Computed values

## gas-phase dissociative ionization e⁻ + Sb(NHMe)3 → Sb(NHMe)2 + NHMe⁺ (rearranged) + 2 e⁻
B2GP-PLYP-D3(BJ)//ωB97X-D3(BJ) results
remark: not checked against measurements
thermochemical threshold energy at 0 K: 8.56 eV

## gas-phase reaction MoCp2 + Si(OH)(NH2)3 → MoH(OSi(NH2)3)Cp2, second reactant: a molecular model of a silanol on nitride; surface modeled: silicon nitride
PBE0-D3(BJ)//ωB97X-D3(BJ) results
remark: not checked against measurements
activation enthalpy at 298 K (from separated reactants, triplet path): 109.2 kJ/mol